Ba3Ga2Si2 (space group Immm, no. 71) by r²SCAN+SOC -> density of electronic states g(E) within roughly 0.4 eV on either side of the Fermi level 0.402 states/eV per atom
GePtYb (space group Pnma, no. 62) by OFR2 -> density of electronic states g(E) within roughly 0.4 eV on either side of the Fermi level 0.470 states/eV per atom
Mn5Ni (space group P-62m, no. 189) by r2SCAN meta-GGA -> density of electronic states g(E) within roughly 0.4 eV on either side of the Fermi level 1.206 states/eV per atom
BaBi2Mn2 (space group I4/mmm, no. 139), substitutional Se impurity at the Bi site, 1 out of 10 by r2SCAN meta-GGA (remark: not the ground state) -> density of electronic states g(E) within roughly 0.4 eV on either side of the Fermi level 0.481 states/eV per atom, spin polarization P close to the Fermi level -43.90 %, total spin moment per cell 46.94 μ_B, maximum site-projected spin moment 4.522 μ_B
TiTaIr2Co4 (space group Pmm2) by DFT (PBEsol) -> density of electronic states g(E) within roughly 0.4 eV on either side of the Fermi level 1.017 states/eV per atom
HfSe2Te4Zr2 (space group P1, no. 1), substitutional Sb impurity at the Te site (site 1 of 4), 1 out of 16 by HSE06+D3(BJ) -> density of electronic states g(E) within roughly 0.4 eV on either side of the Fermi level 0.146 states/eV per atom
Au9Mg2Mn (space group P4/mmm, no. 123), neutral Au-on-Mg antisite defect, calculated in a cell of 24 atoms by BEEF-vdW -> density of electronic states g(E) within roughly 0.4 eV on either side of the Fermi level 0.345 states/eV per atom, spin polarization P close to the Fermi level -18.95 %, total spin moment per cell 8.838 μ_B, maximum site-projected spin moment 4.099 μ_B
Ba4GeP (space group P4/mmm, no. 123) by DFT-LDA -> density of electronic states g(E) within roughly 0.4 eV on either side of the Fermi level 0.907 states/eV per atom
Cu4Al3 (space group R-3), neutral Cu-on-Al antisite, 28-atom cell by DFT (PBEsol) -> density of electronic states g(E) within roughly 0.4 eV on either side of the Fermi level 0.190 states/eV per atom
Mo2Si4TaTi (space group Pmm2, no. 25), neutral Mo-on-Ti antisite defect, calculated in a cell of 32 atoms by optB88-vdW -> density of electronic states g(E) within roughly 0.4 eV on either side of the Fermi level 0.531 states/eV per atom
Al6Cu (space group R-3, no. 148) by DFT (PBEsol) -> density of electronic states g(E) within roughly 0.4 eV on either side of the Fermi level 0.401 states/eV per atom
ordered Ta0.5Nb0.5Co3 (space group P4/mmm, no. 123) by MS1 -> density of electronic states g(E) within roughly 0.4 eV on either side of the Fermi level 0.626 states/eV per atom
Nb2Pd (space group P4/nmm), Ag substituting for Pd, 1 in 8 by MGGAC -> density of electronic states g(E) within roughly 0.4 eV on either side of the Fermi level 0.794 states/eV per atom
Pd2Si (space group P31m, no. 157), substitutional Ni impurity at the Pd site (4-fold site), 1 out of 18 by r²SCAN+rVV10 -> density of electronic states g(E) within roughly 0.4 eV on either side of the Fermi level 0.217 states/eV per atom
Pt2AuCu (space group P63/mmc), Zn substituting for Cu, 12.5% Zn by HSE06 hybrid DFT -> density of electronic states g(E) within roughly 0.4 eV on either side of the Fermi level 0.351 states/eV per atom
AlNNbTi (space group P-6m2, no. 187), neutral vacant Ti site, calculated in a cell of 32 atoms by r2SCAN meta-GGA -> density of electronic states g(E) within roughly 0.4 eV on either side of the Fermi level 0.429 states/eV per atom
Ge3NiSr (space group I4mm, no. 107), neutral vacant Ge site (6-fold site), calculated in a cell of 25 atoms by HISS -> density of electronic states g(E) within roughly 0.4 eV on either side of the Fermi level 0.286 states/eV per atom
B8 AlP, substitutional Si impurity at the P site, 1 out of 24 by optB86b-vdW -> density of electronic states g(E) within roughly 0.4 eV on either side of the Fermi level 0.211 states/eV per atom
PtSc6Te2 (space group P31m, no. 157), neutral N interstitial, calculated in a cell of 27 atoms by optB88-vdW -> density of electronic states g(E) within roughly 0.4 eV on either side of the Fermi level 0.977 states/eV per atom
CoCuFeGe2 (space group Pmma, no. 51) by vdW-DF3-opt1 -> density of electronic states g(E) within roughly 0.4 eV on either side of the Fermi level 0.651 states/eV per atom
GaNSc2Y (space group P4/mmm, no. 123) by DFT-LDA -> density of electronic states g(E) within roughly 0.4 eV on either side of the Fermi level 0.451 states/eV per atom
B2 AlPd (space group Pm-3m, no. 221) by SCAN -> density of electronic states g(E) within roughly 0.4 eV on either side of the Fermi level 0.303 states/eV per atom
C3N3Nb2Zr4 (space group C2/m, no. 12), neutral vacant Nb site, calculated in a cell of 36 atoms by DFT (PBEsol) -> density of electronic states g(E) within roughly 0.4 eV on either side of the Fermi level 0.227 states/eV per atom
Ag4Au5Zn4 (space group P-1, no. 2), neutral Au-on-Ag antisite defect, calculated in a cell of 26 atoms by r2SCAN meta-GGA (remark: doubtful) -> density of electronic states g(E) within roughly 0.4 eV on either side of the Fermi level 0.296 states/eV per atom